First-principles data

r²SCAN + spin-orbit coupling predicts that monoclinic NaZrVO₅ (C2/c) has a valence-band spin-splitting energy of 0.00 meV, a valence-band spin-splitting coefficient α of 0.00 eV Å, a CB spin splitting of 0.00 meV and a conduction-band spin-splitting coefficient α of 0.00 eV Å.
r2SCAN meta-GGA predicts that orthorhombic TaWMo₂ (Immm) has a main component Vzz of the EFG tensor at Mo of -1.09 ×10²¹ V/m², a ηQ(Mo) of 0.81, a Mo quadrupolar coupling constant CQ (absolute value) of 0.582 MHz and a max. NQR freq. (Mo) of 0.159 MHz.